DFT results

When a N_{B}-Al_{B} pair in h-boron nitride [#194] (at the measured lattice, charge +1, spin 1/2, about C1 symmetry, nucleus: B with 3 N at 1.43 to 1.48 Å, 2.47 Å from the atom with the most spin) is calculated with r2SCAN on HSE06 geometries, the quadrupole coupling eQVzz/h of ¹¹B is 3.47 MHz and the net spin on the atom (in its Voronoi cell) is 0.010 electrons.